DFT results

the gas-phase dissociative ionization e⁻ + SCl3 → SCl2 + Cl⁺ + 2 e⁻ was studied in CCSD(T)//ωB97X-D3(BJ) (remark: not checked against measurements), where its 0 K thermochemical limit for the reaction equals 13.51 eV. Within ωB97M-V//ωB97X-D3(BJ), the gas-phase dissociative ionization e⁻ + CH2C≡CH → CH2C + CH⁺ + 2 e⁻ (parent molecule: propargyl radical) (remark: not checked against measurements) is found to have a 0 K thermochemical limit for the reaction of 17.29 eV.